DFT results

WSTe, sheet, two layers, turned 180°, S over W
functional: HSE06@PBE
calculated band gap: 0.57 eV

L12 Ni<sub>3</sub>Si
functional: DFT (r2SCAN)
density of states within about 0.4 eV of the Fermi level: 0.602 states/eV per atom

Mn2CoNiSi2 in Pmc21, 1 + 1 superlattice
functional: DFT (PBEsol)
volume: 11.4 Å³ per atom

MgMnMo2O8 in P2, 1 + 1 superlattice
functional: DFT (r2SCAN)
density: 5.004 g/cm³
mean distance to the nearest neighbour: 1.867 Å
lattice constant a: 4.714 Å
lattice constant b: 5.710 Å
lattice constant c: 4.921 Å
β of the conventional cell: 90.25 °

Fe<sub>4</sub>Ni<sub>2</sub>AlGa in P-4m2, 2 + 2 superlattice
functional: DFT (PBEsol)
net moment: 1.17 μB per atom

Ga<sub>2</sub>TeSe, sheet, two layers, turned 180°, Se over a hollow
functional: PBEsol+D3(BJ)
binding energy of the two layers: 0.490 J/m²

VSeS in P3m1, 3 + 3 superlattice
functional: r²SCAN+SOC
net moment: 0.32 μB per atom

Ti<sub>2</sub>Nb<sub>2</sub>MoCo<sub>3</sub> in P4mm, 2 + 2 superlattice
functional: DFT (PBEsol)
calculated band gap: 0.00 eV

K2Ga2O2TeS in Pmm2, 3 + 3 superlattice
functional: DFT (PBEsol)
energy of formation: -1.12 eV per atom

W<sub>2</sub>IrPt in Pmm2, 1 + 1 superlattice
functional: SevenNet-0 (machine-learned potential)
shear modulus (Hill average): 71.44 GPa
Young's modulus (Hill average): 200.4 GPa
highest zone-centre vibration of the computed cell: 141.4 cm⁻¹
Poisson's ratio (Hill average): 0.402
longitudinal speed of sound in a polycrystal: 4.651 km/s
transverse speed of sound in a polycrystal: 1.880 km/s

TiGeO<sub>4</sub> in P-42<sub>1</sub>m, 2 + 2 superlattice
functional: hybrid DFT (HSE06)
density: 5.205 g/cm³
mean distance to the nearest neighbour: 1.895 Å
lattice constant a: 4.484 Å
lattice constant c: 5.855 Å
mean distance from Ge to its 6 nearest neighbours: 1.896 Å
mean distance from Ti to its 6 nearest neighbours: 1.949 Å

ScNi in Pm-3m
functional: OFR2
density of states within about 0.4 eV of the Fermi level: 0.685 states/eV per atom

NbSeS in C2/m
functional: HSE06+D3(BJ)
density of states within about 0.4 eV of the Fermi level: 0.406 states/eV per atom

MgZnO2 in P3m1, 1 + 1 superlattice
functional: hybrid DFT (HSE06)
bulk modulus: 135 GPa

Mn2Co2Pt2AlGa in P-4m2, 1 + 1 superlattice
functional: PBEsol+DMFT
largest lasting moment of a d shell in the paramagnet: 3.681 μB
largest instantaneous moment of a d shell: 3.814 μB

UAsS in P4/nmm
functional: HSE12s
largest spin moment on one atom: 2.594 μB
measured: ordered moment = 1.14 μB (for U, neutron diffraction)